Simulation summary

r2SCAN meta-GGA predicts that AgInSbS4 in Imma has a volume per atom of 23.2 Å^3/atom.

r2SCAN meta-GGA predicts that sodium silver lead fluoride (NaAgPbF6) in P42nm has a m_e* (DOS) of 0.72 m_e, an effective conduction band density of states (300 K) of 1.5e+19 cm^-3, a ΔE to next CB of 0.65 eV, a m_h of 3.7 m_e, a DOS effective mass m*_DOS (holes) of 19 m_e and an effective density of states at the valence band edge at room temperature of 2.1e+21 cm^-3.

r2SCAN+rVV10 predicts that C10H12F6NO2P in P-1 has an E(VB) − E(VB−1) of 0.17 eV.

r2SCAN+rVV10 predicts that sodium silver bromide (NaAg2Br3) in I4/mmm has an E_above_hull of 7 meV per atom, a cohesive energy of the solid of 2.87 eV/atom and a volumetric mass density of 5.49 g/cc.

r2SCAN meta-GGA gives the Sr-Au-Zn-Ga compound SrAuZn2Ga in I4mm an elastic constant C11 of 112 GPa, an elastic constant C12 of 26.9 GPa, an elastic constant C13 of 61.5 GPa, an elastic constant C33 of 91.4 GPa, an elastic constant C44 of 28.9 GPa and an elastic constant C66 of 16.0 GPa.

r2SCAN meta-GGA gives lithium titanium phosphide (Li11TiP5) in Cm a volume per atom of 15.3 Å^3/atom.

r2SCAN meta-GGA predicts that Yb2CuS2O14Te2 in P-1 has a m_e* (DOS) of 13 m_e, an effective conduction band density of states (300 K) of 1.2e+21 cm^-3, an energy of the next same-spin conduction band above the lowest conduction band of 0.00 eV, an energy of the opposite-spin conduction band minimum above the CBM of 3.62 eV, a m_h of 37 m_e and a DOS effective mass m*_DOS (holes) of 15 m_e.

r2SCAN+rVV10 predicts that potassium erbium scandium telluride (K3ErSc2Te6) in C2/m has a hole effective mass along a of 0.33 m_e, a m*_h,b of 0.33 m_e and a hole effective mass perpendicular to the ab plane of 2.5 m_e.